Simulation summary

We ran r²SCAN on a Ga atom (bonded to 5 O at 1.88 to 2.05 Å) (the lower in coupling of 2 such) in glassy Ga2O3 (quenched structure 3, no defects) (remark: such values missed their lab check; a learned potential made the glass) and found that its C_Q (e²qQ/h) of ⁷¹Ga is -13.5 MHz and its quadrupolar asymmetry is 0.60.
We ran GGA-PBEsol on the anatase polymorph of TiO2 ((100) film at +3% biaxial strain, space group Imma, the ideal anatase cell's axes) (remark: the same calculation in PBEsol on the r2SCAN+rVV10 structure missed its lab check) and found that its a-axis high-frequency permittivity ε_∞ is 7.12, its ε_∞ (E ∥ b) is 6.46 and its optical permittivity ε_∞ along c is 6.20.
When F⁻ formation from CF3CF=CH2 by gas-phase DEA with CF3CCH2 as the neutral co-product (parent molecule: 2,3,3,3-tetrafluoropropene) is calculated with CCSD(T)//ωB97X-D3(BJ) (remark: not checked against measurements), the 0 K thermochemical limit for the reaction is 1.91 eV.
When an O atom (of a hydroxyl; neighbours Zn at 2.03 Å (which has 4 O), In at 2.14 Å (6 O), In at 2.44 Å (6 O); H at 0.973 Å; 0.97 Å from the defect) at interstitial H (charge +1; as a hydroxyl; nearest metals Zn at 2.4 Å, In at 2.6 Å, In at 2.6 Å, Ga at 2.9 Å and Ga at 3.0 Å) in amorphous oxide with a metal composition of In:Ga:Zn = 1:2:1 is calculated with HSE06 on r²SCAN geometries (remark: such values missed their lab check; a learned potential made the glass), the ¹⁷O quadrupolar coupling constant C_Q is -6.14 MHz and the quadrupolar asymmetry is 0.78.